First-principles data

Task: estimate the DFT-r2SCAN result for LaAuSi3 (I4mm, No. 107).
Answer: size of the Au NMR quadrupolar coupling CQ 89.2 MHz and max. NQR freq. (Au) 44.6 MHz